{"formula": "Cu at the Σ3 (111)[1-10] symmetric tilt grain boundary in fcc Al", "case": "one solute atom per 0.83 nm²", "xc": "RPBE", "remark": "only its sign in r2SCAN was checked against measurements", "Rice-Wang change in work of separation per solute atom, solute at its most stable site on either fracture surface (negative if embrittling) [eV]": 0.00}
{"formula": "Mn at the Cu/TiN coincidence phase boundary with (111) planes facing each other and N-terminated TiN", "case": "area per solute 0.66 nm², supercell with 4:3 surface cells, rotation angle 30°, in-plane strains in TiN of -2.4% and -2.4%", "xc": "r2SCAN", "remark": "this method missed its lab check; an idealized interface, with no sites tried inside the TiN", "Δ(2γ_int) per solute atom in the Rice-Wang model, solute on the TiN fracture surface (negative = embrittling) [eV]": -1.02, "change in work of separation per unit area, solute on the TiN fracture surface [J/m2]": -0.25}
{"formula": "P substituting for Al at the Σ7 (321)[-111] symmetric tilt grain boundary in CsCl-type NiAl", "case": "one solute atom per 0.92 nm²", "xc": "r2SCAN", "remark": "not checked against measurements", "Rice-Wang change in work of separation per solute atom, solute at its most stable site on either fracture surface (negative if embrittling) [eV]": -0.76, "ΔW_sep per unit area with the solute on its preferred fracture surface, at the most stable site [J/m2]": -0.13, "surface segregation energy from a substitutional site in bulk NiAl, solute at its most stable site on either fracture surface (negative if bound) [eV]": -1.79}
{"formula": "interfacial Si in the Rh(111)/bcc-Ta(110) coincidence-lattice supercell", "case": "solute coverage 1 atom per 0.75 nm², 6:5 coincidence cell, 19.5° rotation, Ta strained -0.4% and -2.4%", "xc": "r2SCAN", "remark": "this method missed its lab check; an idealized interface, with no sites tried inside the Ta; the host has moments that may be an artifact; the conductor would break within itself first", "solute-induced change in the work of separation per solute atom in the Rice-Wang model, solute on the Ta side after fracture (negative = embrittling) [eV]": 0.82, "work of separation with solute minus that without, per area (solute on the Ta side of the fracture) [J/m2]": 0.18}
{"formula": "C at the coincidence interface of Rh(111) with Ti(0001)", "case": "one solute atom per 1.00 nm², matched at 16:13 surface cells, rotated by 13.9°, Ti strained by 1.6% and 1.6%", "xc": "PBEsol", "remark": "the same calculation in r2SCAN missed its lab check; an idealized interface, with no sites tried inside the Ti; a lower structure may exist; the conductor would break within itself first", "solute-induced change in the work of separation per solute atom in the Rice-Wang model, solute on the Ti side after fracture (negative = embrittling) [eV]": -1.05}
{"formula": "B at the coincidence-site interface formed by Ru(0001) and WC-structure TaN(0001) with N termination", "case": "area per solute 1.01 nm², supercell with 16:13 surface cells, rotation angle 13.9°, in-plane strains in TaN of 2.2% and 2.2%", "xc": "PBEsol", "remark": "the same calculation in r2SCAN missed its lab check; an idealized interface, with no sites tried inside the TaN; the fracture surfaces are metastable", "solute-induced change in the work of separation per solute atom in the Rice-Wang model, solute on the Ru side after fracture (negative = embrittling) [eV]": -0.46}
{"formula": "Zr at the Σ9 (221)[1-10] symmetric tilt grain boundary in bcc Mo", "case": "one solute atom per 0.89 nm²", "xc": "PBEsol", "remark": "only its sign in r2SCAN was checked against measurements", "Rice-Wang change in work of separation per solute atom, solute at its most stable site on either fracture surface (negative if embrittling) [eV]": 0.09}
{"formula": "interfacial Sn at coincident Mo(001)/TiN(001)", "case": "area per solute 0.79 nm², supercell with 8:9 surface cells, rotation angle 45°, in-plane strains in TiN of -0.7% and -0.7%", "xc": "r2SCAN", "remark": "this method missed its lab check; an idealized interface, with no sites tried inside the TiN", "Δ(2γ_int) per solute atom in the Rice-Wang model, solute on the TiN fracture surface (negative = embrittling) [eV]": 1.23, "change in work of separation per unit area, solute on the TiN fracture surface [J/m2]": 0.25}